formula, system, theory, remark, result
Rh(110)/AlP(110), -, r2SCAN+rVV10, this method failed a lab check: work of separation, work of separation W_sep 3.59 J/m2
Sr(111)–Nb2O5(111) (B-type pentoxide structure) interface, -, r2SCAN+rVV10, this method failed its lab check, work of separation W_sep 2.07 J/m2; work of adhesion (limited to the metal's work of cohesion) 0.86 J/m2; θ_c 0 degrees
NiSi2(110)/Si(110) interface with interstitial O, 1.59×10¹⁴ per cm², r²SCAN, an idealized interface; this method failed its lab check, energy of segregation from the silicon interior to the interface -0.04 eV; ΔE_seg (NiSi2 bulk → interface) -1.62 eV; relative solute energy in bulk NiSi2 (solute in bulk Si taken as zero) 1.58 eV; ΔΦ_Bn (doped − undoped) -0.04 eV
Ti5Si4(001)/BaHCl(001) interface, -, r2SCAN+rVV10 with HSE06 band edges, this method failed a lab check: a barrier's change between two metals on one substrate, φ_Bn 0.99 eV; φ_Bp 3.44 eV
Nb–a-Al2O3 interface, -, r2SCAN with HSE06 band edges, a learned potential made the glass; doubtful, φ_Bp 4.449 eV
"CoSi2 on Si(110), with segregated Mo", -, r2SCAN with HSE06 band edges, this method failed its lab check, φ_Bn 0.51 eV; φ_Bp 0.61 eV
Ca2GeO4(101) on hexagonal MoTe2(0001), -, r2SCAN+rVV10 with HSE06 band edges, -, valence band offset E_v(Ca2GeO4) − E_v(MoTe2) -1.16 eV; conduction band offset E_c(Ca2GeO4) − E_c(MoTe2) 3.08 eV
C2/m TaAs2(20-1) on Pca21 HfO2(100), -, r2SCAN+rVV10, -, shortest nearest-neighbour distance across the interface 1.96 Å; potential step due to the interface dipole 0.52 eV